First-principles data

Ni4Pt5 [P1] by DFT (r2SCAN) => mean atomic volume 13.6 Å³ per atom
Ba2Pd6SnGe [C2/m] by DFT (r2SCAN) => mean atomic volume 22.9 Å³ per atom